Simulation summary

- B-Ta₂O₅ in C2/c, +0.75% uniaxial deformation along [100]: WC strain energy 0.532 meV/atom, uniaxial stress (tension positive) 1.921 GPa
- LiFeBr2I2 in C2, -0.75% biaxial strain in the (001) plane: GGA-PBEsol (remark: doubtful) harmonic average of the effective mass of holes over crystal directions 1.435 m₀
- Al1 Cu2 Fe1 in Fm3̄m: TM (remark: not the ground state) calculated VBM–CBM gap 0.00 eV
- Ba1 Ge4 O9 in P321, +1.6% (112̄0) biaxial strain: r²SCAN strain energy 3.733 meV/atom, ⟨σ∥⟩ (tension positive) 2.784 GPa
- Co6 Ni1 Ta2 V2 in P3m1: MACE-MPA-0 (machine-learned potential) B0 213 GPa
- N4 U1 W1 in P4/mmm: HSE near-Fermi-level density of states (DOS, window half-width ≈ 0.2 eV) 0.128 states/eV per atom
- Co2 Si2 Zr1 in I4/mmm: PBEsol+DMFT largest long-lived d-shell local moment in the paramagnetic state 0.117 μB, maximum instantaneous local moment of a d shell 1.351 μB, mass enhancement factor 1.212
- Cd1 Mg1 Pb2 S6 Sn2 in C2: optB88-vdW (remark: doubtful: it includes the strain energy of another functional's geometry) heat of formation -0.87 eV per atom
- S5 Te1 W2 Zr1 in P3m1: r²SCAN+D3(BJ)+SOC near-Fermi-level density of states (DOS, window half-width ≈ 0.2 eV) 0.226 states/eV per atom
- CuAgAsO3 in Pc: HSE12s+SOC calculated VBM–CBM gap 2.36 eV
- Mg2Cu in P-3m1: RPA@r²SCAN heat of formation 0.11 eV per atom [observed: Mg2Cu (Fddd): formation enthalpy -28.8 kJ/mol (298 K)]
- Ba1 Hg1 I2 O2 Pb1 in Cm: DFT-LDA calculated lowest direct band-gap energy E_dir 2.372 eV
- Ag1 F6 Mn1 in R3̄: r²SCAN maximum atom-resolved spin moment 2.797 μB
- H6 Li1 Na2 Rh1 in P3̄m1: MACE-MPA-0 (machine-learned potential) G_Hill 13.09 GPa, Hill-averaged Young's modulus 33.53 GPa, C11 60.87 GPa, C12 18.63 GPa, C13 1.19 GPa, C33 66.85 GPa
- Bi1 K2 O6 Ru1 in Fm3̄m, keeping the K₂NbRuO₆ lattice: r²SCAN near-Fermi-level density of states (DOS, window half-width ≈ 0.2 eV) 0.208 states/eV per atom, spin polarization near the Fermi level 87.90 %, G_Hill 116.2 GPa, Hill-averaged Young's modulus 290.8 GPa, C11 451.2 GPa, C12 66.78 GPa
- Cu7Pb in Fm-3m: DFT-LDA near-Fermi-level density of states (DOS, window half-width ≈ 0.2 eV) 0.300 states/eV per atom